{"formula": "bare TiN(100) slab", "case": "reaction Ru(dmbd)(CO)3 → Ru(dmbd)(CO)2* + CO* (Ru(dmbd)(CO)3 = tricarbonyl(2,3-dimethylbutadiene)ruthenium) at a full inhibitor layer of acetylacetone (enol) (bound by Hacac → C5H7O2* + ½ H2; 3.4 per nm²), 1.78 nm² slab cell, gas phase at 10 Pa", "xc": "transition-state theory on rev-vdW-DF2//r²SCAN+rVV10", "remark": "not checked against measurements; from a constrained structure, not a true saddle; its electronic state is in doubt; the final products' energy is unknown; with estimated vibrations", "log10 of the net rate per site in s⁻¹, ignoring competing reactions (150 °C)": -46.2, "log10 of the net rate per site in s⁻¹, ignoring competing reactions (250 °C)": -37.9, "log10 of the net rate per site in s⁻¹, ignoring competing reactions (350 °C)": -32.2}
{"formula": "amorphous SiO2 with 4.1 OH per nm²", "case": "reaction [C2H3O2]* + Hf(NEtMe)4 → NEtMe* + [C2H3O2]Hf(NEtMe)3 (Hf(NEtMe)4 = tetrakis(ethylmethylamido)hafnium) at a full inhibitor layer of acetic acid (bound by AcOH + OH* → C2H3O2* + H2O; 3.4 per nm²), less one molecule per cell,, 1.45 nm² cell, gas at 10 Pa", "xc": "transition-state theory on r²SCAN+rVV10", "remark": "not checked against measurements; from a constrained structure, not a true saddle; one patch of a glass that a learned potential made; the slab has a lower form; with estimated vibrations", "log10 of the net rate per site in s⁻¹, ignoring competing reactions (150 °C)": -5.2, "log10 of the net rate per site in s⁻¹, ignoring competing reactions (250 °C)": -5.8, "log10 of the net rate per site in s⁻¹, ignoring competing reactions (350 °C)": -6.1}
{"formula": "amorphous Al₂O₃ at 7.2 OH per nm² with surface O-MoOCl₃* formed via O-H* + MoOCl₄ → O-MoOCl₃* + HCl", "case": "reaction MoOCl3* + H2 → MoHOCl2* + HCl, 1.11 nm² slab cell, gas phase at 10 Pa", "xc": "transition-state theory on ωB97M-V//r²SCAN+rVV10", "remark": "not checked against measurements; one patch of a glass that a learned potential made; the slab has a lower form", "log10 of the net rate per site in s⁻¹, ignoring competing reactions (150 °C)": -9.9, "log10 of the net rate per site in s⁻¹, ignoring competing reactions (250 °C)": -7.6, "log10 of the net rate per site in s⁻¹, ignoring competing reactions (350 °C)": -5.9, "log10 of the net rate per site in s⁻¹, ignoring competing reactions (450 °C)": -4.8}
{"formula": "bare Ru(0001)", "case": "reaction HfCl4 → HfCl3* + Cl* at a full inhibitor layer of C6H6 (bound by C6H6 → C6H6*; 2.5 per nm²), 1.57 nm² cell, gas at 10 Pa", "xc": "transition-state theory on optB88-vdW//r²SCAN+rVV10", "remark": "not checked against measurements; the inhibitors move aside, over an unknown barrier; the product can fall back, so it assumes a further step that takes 1 s; with estimated vibrations", "log10 of the net rate per site in s⁻¹, ignoring competing reactions (150 °C)": -14.5, "log10 of the net rate per site in s⁻¹, ignoring competing reactions (250 °C)": -14.3, "log10 of the net rate per site in s⁻¹, ignoring competing reactions (350 °C)": -14.1}
{"formula": "hydroxylated m-ZrO₂(1̄11) with 4.5 bridging OH/nm²", "case": "reaction O-H* + RuCpEt(CO)2 → O-Ru(C5H5)(CO)2* + C2H6 (RuCpEt(CO)2 = dicarbonyl(cyclopentadienyl)(ethyl)ruthenium), 1.33 nm² slab cell, gas phase at 10 Pa", "xc": "transition-state theory on ωB97M-V//r²SCAN+rVV10", "remark": "r2SCAN+rVV10 missed its lab check on sticking probabilities; the saddle may be that of another motion; with estimated vibrations", "log10 of the net rate per site in s⁻¹, ignoring competing reactions (150 °C)": -11.1, "log10 of the net rate per site in s⁻¹, ignoring competing reactions (250 °C)": -9.2, "log10 of the net rate per site in s⁻¹, ignoring competing reactions (350 °C)": -7.8, "log10 of the net rate per site in s⁻¹, ignoring competing reactions (450 °C)": -6.8}
{"formula": "aminated monoclinic HfO₂(001) surface with 3.8 NH₂ and 3.8 OH groups per nm² (all in bridging sites)", "case": "reaction aniline → NHPh* + H* (by N-H scission), 1.06 nm² slab cell, gas phase at 10 Pa", "xc": "transition-state theory on ωB97M-V//r²SCAN+rVV10", "remark": "r2SCAN+rVV10 missed its lab check on sticking probabilities; the product can fall back, so it assumes a further step that takes 1 s; the slab has a lower form; with estimated vibrations", "log10 of the net rate per site in s⁻¹, ignoring competing reactions (150 °C)": -8.1, "log10 of the net rate per site in s⁻¹, ignoring competing reactions (250 °C)": -9.2, "log10 of the net rate per site in s⁻¹, ignoring competing reactions (350 °C)": -9.9, "log10 of the net rate per site in s⁻¹, ignoring competing reactions (450 °C)": -10.4}
{"formula": "clean Mo(110)", "case": "reaction MoOF4 → MoOF3* + F* at a full inhibitor layer of butanethiol (bound by BuSH → C4H9S* + ½ H2; 5.9 per nm²), 1.54 nm² slab cell, gas phase at 10 Pa", "xc": "transition-state theory on r²SCAN+rVV10", "remark": "not checked against measurements; from a constrained structure, not a true saddle; the adsorbed precursor is ionized, so this holds only at about one per cell; the inhibitors move aside, over an unknown barrier; the product can fall back, so it assumes a further step that takes 1 s; the top may be a constrained point on the way into the layer; with estimated vibrations", "log10 of the net rate per site in s⁻¹, ignoring competing reactions (250 °C)": -2.7, "log10 of the net rate per site in s⁻¹, ignoring competing reactions (400 °C)": -2.2, "log10 of the net rate per site in s⁻¹, ignoring competing reactions (550 °C)": -3.7}
{"formula": "clean W(110)", "case": "reaction Mo(CO)6 → Mo(CO)5* + CO* at a full inhibitor layer of benzaldehyde (bound by benzaldehyde → C7H5O* + ½ H2; 2.0 per nm²), 1.48 nm² slab cell, gas phase at 10 Pa", "xc": "transition-state theory on rev-vdW-DF2//r²SCAN+rVV10", "remark": "not checked against measurements; from a constrained structure, not a true saddle; with estimated vibrations", "log10 of the net rate per site in s⁻¹, ignoring competing reactions (150 °C)": -6.2, "log10 of the net rate per site in s⁻¹, ignoring competing reactions (250 °C)": -5.5, "log10 of the net rate per site in s⁻¹, ignoring competing reactions (350 °C)": -5.2}
{"formula": "H/Si(100)-(2×1) at one H per dimer atom", "case": "reaction SnCl4 → SnCl3* + Cl* (opening one of the surface's Si-Si bonds), 1.18 nm² slab cell, gas phase at 10 Pa", "xc": "transition-state theory on rev-vdW-DF2//r²SCAN+rVV10", "remark": "this method missed its lab check on sticking probabilities; other bonds change too; with estimated vibrations", "log10 of the net rate per site in s⁻¹, ignoring competing reactions (150 °C)": -9.6, "log10 of the net rate per site in s⁻¹, ignoring competing reactions (250 °C)": -7.7, "log10 of the net rate per site in s⁻¹, ignoring competing reactions (350 °C)": -6.5, "log10 of the net rate per site in s⁻¹, ignoring competing reactions (450 °C)": -6.6}
{"formula": "amorphous Si₃N₄ surface with 4.3 NH₂ nm⁻² and 4.3 NH nm⁻²", "case": "reaction N-H* + MoOF4 → N-MoOF3* + HF at a full inhibitor layer of acetylacetone (enol) (bound by Hacac + NH2* → C5H7O2* + NH3; 3.4 per nm²), less one molecule per cell,, 1.16 nm² slab cell, gas phase at 10 Pa", "xc": "transition-state theory on r²SCAN+rVV10", "remark": "not checked against measurements; its edge-sharing tetrahedra may be unusually reactive; one patch of a glass that a learned potential made; the slab has a lower form; with estimated vibrations", "log10 of the net rate per site in s⁻¹, ignoring competing reactions (250 °C)": -6.0, "log10 of the net rate per site in s⁻¹, ignoring competing reactions (400 °C)": -4.8, "log10 of the net rate per site in s⁻¹, ignoring competing reactions (550 °C)": -3.9}
{"formula": "clean Cu(111)", "case": "reaction [C6H6N]* + Ru(EtCp)2 → EtCp* + [C6H6N]Ru(EtCp) (Ru(EtCp)2 = bis(ethylcyclopentadienyl)ruthenium) at a full inhibitor layer of aniline (bound by aniline → C6H6N* + ½ H2; 5.4 per nm²), less one molecule per cell,, 1.48 nm² slab cell, gas phase at 10 Pa", "xc": "transition-state theory on r²SCAN+rVV10", "remark": "not checked against measurements; a higher saddle may lie on the way; a surface atom is drawn up, over an unknown barrier; no saddle was found; the products lie above the transition state; with estimated vibrations", "log10 of the net rate per site in s⁻¹, ignoring competing reactions (150 °C)": -48.6, "log10 of the net rate per site in s⁻¹, ignoring competing reactions (250 °C)": -38.7, "log10 of the net rate per site in s⁻¹, ignoring competing reactions (350 °C)": -32.0}